{"compound": "PuTlLi2O6", "space_group": "R3, rhombohedral", "method": "DFT-r2SCAN", "volume [Å³/atom]": 12.0}
{"compound": "Pd5BaSb3", "space_group": "Cmcm, orthorhombic", "method": "DFT-r2SCAN", "number of electrons in occupied 5p states per Sb atom": 3.6, "E_F-referenced center of mass of the occupied Sb 5p partial DOS [eV]": -3.67}
{"compound": "Pd4CaP3", "space_group": "P4/mmm, tetragonal", "method": "DFT-r2SCAN", "calculated electronic band gap [eV]": 0.00}
{"compound": "LaSbO4", "space_group": "I41/a, tetragonal", "method": "r²SCAN shifted to the HSE06 gap", "direct-transition absorption onset at α = 1 × 10⁴ cm⁻¹ [eV]": 4.60, "calculated offset of the absorption onset above the band gap [eV]": 0.01, "direct-transition absorption onset at α = 10 × 10⁴ cm⁻¹ [eV]": 5.16, "direct absorption coefficient at 589 nm [per μm]": 0.00, "theoretical maximum power conversion efficiency of a 0.5 μm thick solar cell from direct absorption [%]": 0.0}
{"compound": "BaSr2Ga2Sn2", "space_group": "Immm", "method": "DFT-r2SCAN", "ρλ product along the least favorable axis [×10⁻¹⁶ Ω m²]": 237}
{"compound": "CuH2C10O4F12", "space_group": "P-1", "method": "r²SCAN+rVV10", "d_NN(H–C) [Å]": 1.08, "d_NN(C–O) [Å]": 1.26, "d_NN(C–F) [Å]": 1.33, "d_NN(Cu–O) [Å]": 1.91}
{"compound": "Ca2Ni4Ge3", "space_group": "Cmce", "method": "DFT-r2SCAN", "average Bader charge of Ca [e]": 1.32, "average Bader charge of Ni [e]": -0.38, "average Bader charge of Ge [e]": -0.37}
{"compound": "AgCaCl4", "space_group": "I41md, tetragonal", "method": "r²SCAN+rVV10", "average QTAIM atomic volume of Ag [Å³]": 16.6, "average QTAIM atomic volume of Ca [Å³]": 13.2, "average QTAIM atomic volume of Cl [Å³]": 31.9}
{"compound": "Sn2InAg3", "space_group": "Cmcm, orthorhombic", "method": "DFT-r2SCAN", "absorption cross section per unit volume of a small sphere in water from 400 to 700 nm [μm²/μm³]": 11, "absorption cross section per unit volume of a small sphere in water from 700 to 1350 nm [μm²/μm³]": 2.7}
{"compound": "Al3RhLa2", "space_group": "R-3m, rhombohedral", "method": "DFT-r2SCAN", "La 5d contribution to N(E_F) in states per eV per La atom": 0.57, "La 4f contribution to N(E_F) in states per eV per La atom": 0.076, "Rh 4d contribution to N(E_F) in states per eV per Rh atom": 0.56, "Al 3p contribution to N(E_F) in states per eV per Al atom": 0.21}
{"compound": "PuCoZnO6", "space_group": "P-31c, trigonal", "method": "r²SCAN+U", "E_f [eV per atom]": -1.74}
{"compound": "Sc4La", "space_group": "I4/m, tetragonal", "method": "DFT-r2SCAN", "average Bader charge of La [e]": -0.18}